First-principles data

PBEsol run on Hf2 Y1 Zn6 (P6/mmm), point defect Zn(Hf)^×, 27-atom cell, chemical potentials of the pure elements finished: formation energy = 1.3 eV
r2SCAN run on B4 Cu1 Li6 O10 (P1), point defect Va(Li)^× (site 2 of 6), 42-atom cell, chemical potentials of the pure elements finished: formation energy = 3.1 eV
r²SCAN+SOC run on Ba1 Pd1 Sr3 (I4mm), point defect Ba(i)^×, 25-atom cell, chemical potentials of the pure elements (remark: doubtful: it includes the strain energy of another functional's geometry) finished: formation energy = 1.6 eV
r2SCAN run on C1 Ge1 Si1 Sn1 (Pm), point defect Va(Ge)^× (next to 3 Si and 1 Sn), 32-atom cell, chemical potentials of the pure elements finished: formation energy = 1.8 eV